Computed values

| Crystal | Space group | Theory | Result |
|---|---|---|---|
| Zr2PdNi3In2 | P-4m2, no. 115 | PBEsol | DOS near EF (about ±0.2 eV) 0.748 states/eV per atom; G_VRH 51.44 GPa; polycrystalline Young's modulus (Hill) 139.1 GPa; c11 236.8 GPa; c12 95.91 GPa; c13 136.1 GPa |
| V2WGe2Si4 | C222, no. 21 | r²SCAN+SOC | DOS near EF (about ±0.2 eV) 0.403 states/eV per atom |